Computed values

[DFT-r2SCAN] Σ3 (111)[1-10] symmetric tilt grain boundary in fcc Ir, pulled along its normal at 0 K with the lateral lattice held, 12-site bicrystal 2.7 Å across at its narrowest with boundaries 13 Å apart, 450 eV cutoff, strain counted from the clean bicrystal's length: distance between the Ir-Ir neighbours that the load stretches most (at the highest stress) = 3.02 Å, radius of the largest void, to the nearest nucleus (at the highest stress) = 2.0 Å, largest lateral slip between neighbouring atoms (at the highest stress) = 0.0 Å